DFT results

Formula & Symmetry & System & Theory & Remark & Result \\
\hline
In2Ge2O7 & Fd-3m & +1% biaxial strain in the (110) plane, other dimensions held & PBE & doubtful & hole eff. mass (directional harmonic avg.) 1.874 mₑ \\
Al4PAs2Sb & Cm & - & PBE & - & ρ 3.503 g/cm^3; average nearest-neighbor distance ⟨dNN⟩ 2.458 Å; a-axis length 13.59 Å; unit cell dimension b 4.099 Å; c lattice constant 7.097 Å; conventional unit cell angle β 100.0 deg \\